First-principles data

[r²SCAN] amorphous Al2O3 between TaN(001) electrodes with 4.8 more O per nm², N atom (bonded to 5 Ta at 2.07 to 2.34 Å; 2.3 Å from the defect's centre; 4.0 Å into the electrode from the electrode's other outer plane) at interstitial O (3.3 Å into the electrode from the electrode's outer plane) in a stack (remark: one small model of the interface; the stack has a lower, rebuilt form; includes a wider rearrangement of the stack): topological (Bader) charge of N in the ground state = -1.72 e